Crystal, Case, Theory, Remark, Harm. freq. [cm⁻¹], Vibrational wavenumber in the harmonic approximation with hydrogen exchanged for deuterium [cm⁻¹]
β-Si3N4(0001) with 6.0 NH2 and 6.0 NH per nm², "band of the skeletal bend at CH bonded to two C (the 3rd highest in wavenumber of 3 such; one mode per cell) at the reacting site after the step N-H* + SiPh(OMe)3 → N-SiPh(OMe)2* + MeOH, 1.5 nm² cell", r2SCAN+rVV10, "such values missed their lab check in r2SCAN+rVV10; the product may have lower forms; less sure, as it couples to atoms that were held", 395, 342